Compound	Symmetry	System	Method	Site-averaged isomer shift δ_IS (rel. to Ru metal) [mm/s]
RuVSe4	P1, no. 1	99Ru Mössbauer effect	r²SCAN+rVV10	-0.41